Computed values

DFT (r2SCAN) run on MoIr3 (space group P63/mmc), Ag substituting for Mo, 1 in 6 finished: ΔE_sub = 2.58 eV